{"compound": "CaRuC", "space_group": "P4/nmm", "system": "on the lattice of CaFeC", "method": "MS-B86bl", "DOS near EF (about ±0.2 eV) [states/eV per atom]": 0.643}
{"compound": "Cu2HgPbSe2Te2", "space_group": "C2, No. 5", "system": "-3% axial strain in the [001] direction", "method": "DFT-PBEsol", "DOS near EF (about ±0.2 eV) [states/eV per atom]": 0.275, "strain energy per atom [meV/atom]": 2.112, "σ (uniaxial, tension positive) [GPa]": -0.775}
{"compound": "Cu3AsSe4", "space_group": "P-43m", "method": "vdW-DF-C09", "DOS near EF (about ±0.2 eV) [states/eV per atom]": 0.493}
{"compound": "ZrNiGe", "space_group": "P4/nmm, No. 129", "method": "DFT-PBEsol", "DOS near EF (about ±0.2 eV) [states/eV per atom]": 0.517}
{"compound": "Heusler MnCo2Si", "space_group": "Fm-3m", "method": "PBEsol+SOC", "DOS near EF (about ±0.2 eV) [states/eV per atom]": 0.301, "maximum spin magnetic moment on a single atom [Bohr magnetons]": 2.944, "maximum magnitude of the site-projected orbital moment [Bohr magnetons]": 0.027, "observed": "ordered moment = 3.57 μB (Heusler, for Mn)"}
{"compound": "Ge3SiC2", "space_group": "Imm2, No. 44", "system": "under 5 GPa", "method": "LAK", "DOS near EF (about ±0.2 eV) [states/eV per atom]": 0.212}
{"compound": "Pb2FeNbO6", "space_group": "Fm-3m, No. 225", "system": "under uniaxial strain of +2.4% in the [110] direction, other dimensions fixed", "method": "DFT-PBEsol", "remark": "not the ground state", "DOS near EF (about ±0.2 eV) [states/eV per atom]": 0.146, "DOS spin polarization near EF [%]": 3.94, "maximum spin magnetic moment on a single atom [Bohr magnetons]": 3.945, "strain energy per atom [meV/atom]": 4.749, "σ (uniaxial, tension positive) [GPa]": 5.703, "observed": "unstrained PbFe0.5Nb0.5O3 (alloy, rhombohedral perovskite, R3): ordered moment = 0.8 μB (polycrystal, for Fe, 77 K, neutron diffraction)"}
{"compound": "CeLi2Au3", "space_group": "P4/mmm, No. 123", "method": "DFT (LDA)", "DOS near EF (about ±0.2 eV) [states/eV per atom]": 1.006}
{"compound": "SrZrSb2", "space_group": "R-3m", "method": "BLYP", "DOS near EF (about ±0.2 eV) [states/eV per atom]": 0.221, "mean Fermi speed [10⁵ m/s]": 5.252}
{"compound": "Tl2BaPtO4", "space_group": "I-4m2, No. 119", "system": "cell parameters taken from K2BaPtO4", "method": "optB88-vdW", "remark": "doubtful: a missing or small moment may come from starting with too little spin, or none", "DOS near EF (about ±0.2 eV) [states/eV per atom]": 1.259}
{"compound": "ZrCu6Al", "space_group": "P4/mmm, No. 123", "system": "cell parameters taken from ZrPt6Al", "method": "hybrid DFT (HSE06)", "DOS near EF (about ±0.2 eV) [states/eV per atom]": 0.400}
{"compound": "Nb2Mo2CN3", "space_group": "P3m1, No. 156", "system": "-1.2% axial strain in the [0001] direction", "method": "DFT-PBEsol", "DOS near EF (about ±0.2 eV) [states/eV per atom]": 0.429, "strain energy per atom [meV/atom]": 3.029, "σ (uniaxial, tension positive) [GPa]": -7.312}
{"compound": "MgZr4N5", "space_group": "Immm, No. 71", "system": "+3% biaxial (001) strain at constant perpendicular cell length", "method": "hybrid DFT (HSE06)", "DOS near EF (about ±0.2 eV) [states/eV per atom]": 0.220, "strain energy per atom [meV/atom]": 37.83, "⟨σ∥⟩ (tension positive) [GPa]": 16.21}
{"compound": "LaAuCu2", "space_group": "R3m, No. 160", "method": "DFT (r2SCAN)", "DOS near EF (about ±0.2 eV) [states/eV per atom]": 0.602, "mean Fermi speed [10⁵ m/s]": 4.633, "relative total energy (Amm2 phase taken as zero) [meV/atom]": 26.13}
{"compound": "TaNb4", "space_group": "I4/m, No. 87", "method": "DFT-PBEsol", "DOS near EF (about ±0.2 eV) [states/eV per atom]": 1.436}
{"compound": "Pb2HgSeTe2", "space_group": "Imm2, No. 44", "method": "r2SCAN+SOC", "DOS near EF (about ±0.2 eV) [states/eV per atom]": 0.296}